According to PBEsol, the (110) surface of FePt2Au (space group P4/mmm) (7.8 Å film) has a surface energy of 2.02 J m⁻².
At the optB88-vdW level, ordered Sc<sub>0.5</sub>Al<sub>0.5</sub>N(101) (space group P4/nmm, No. 129) (t<sub>film</sub> = 11.5 Å) (remark: doubtful: it includes the strain energy of another functional's geometry) shows a surface energy of 2.92 J m⁻².
At the HSE06 level, the (10-11) surface of AlB2 (space group P6/mmm) (10.2 Å film) (remark: doubtful: it includes the strain energy of another functional's geometry) shows a surface energy of 1.63 J m⁻².
According to HSE06, the (010) surface of MgZn6Ga2 (space group Immm) (11.1 Å film) (remark: doubtful: it includes the strain energy of another functional's geometry) has a surface energy of 0.83 J m⁻².
At the PBEsol level, baddeleyite-type TaNO(110) (t<sub>film</sub> = 3.5 Å) shows a surface energy of 1.46 J m⁻².
At the PBEsol level, the (10-10) surface of Sr2Pt3Zn6 (space group P-62m) (6.7 Å film) shows a surface energy of 1.00 J m⁻².
According to SevenNet-l3i5 (machine-learned potential), CuNi<sub>3</sub>Sn<sub>2</sub>Sb(010) (space group Cm, No. 8) (t<sub>film</sub> = 8.0 Å) has a surface energy of 1.02 J m⁻².
According to EAM (force field), MoNi<sub>8</sub>(100) (space group I4/mmm, No. 139) (t<sub>film</sub> = 3.7 Å) has a surface energy of 1.98 J m⁻².
At the PET-OMat-S (machine-learned potential) level, Rh<sub>5</sub>Co(10-10) (space group P-3m1, No. 164) (t<sub>film</sub> = 6.9 Å) shows a surface energy of 2.27 J m⁻².
At the PET-OMat-S (machine-learned potential) level, MnAlSi(110) (space group I4mm, No. 107) (t<sub>film</sub> = 6.4 Å) shows a surface energy of 1.70 J m⁻².
According to r2SCAN, the (100) surface of MgNi5 (space group Cmmm) (10.7 Å film) has a surface energy of 2.10 J m⁻².
At the SOGGA level, TaNbCo(110) (space group Fmmm, No. 69) (t<sub>film</sub> = 8.5 Å) (remark: doubtful: it includes the strain energy of another functional's geometry) shows a surface energy of 3.11 J m⁻².
At the PBEsol level, Au<sub>4</sub>Cu<sub>4</sub>Ge(001) (space group I4/mmm, No. 139) (t<sub>film</sub> = 3.8 Å) shows a surface energy of 1.31 J m⁻².
At the r2SCAN level, Sc<sub>4</sub>GeS<sub>3</sub>(100) (space group I4/mmm, No. 139) (t<sub>film</sub> = 7.8 Å) shows a surface energy of 0.68 J m⁻².
At the HSE06 level, NiAgIn<sub>2</sub>(010) (space group Imm2, No. 44) (t<sub>film</sub> = 8.6 Å) (remark: doubtful: it includes the strain energy of another functional's geometry) shows a surface energy of 0.89 J m⁻².
At the vdW-DF-C09 level, the (100) surface of BaMgCu (space group P4/nmm) (10.8 Å film) (remark: doubtful: it includes the strain energy of another functional's geometry) shows a surface energy of 0.94 J m⁻².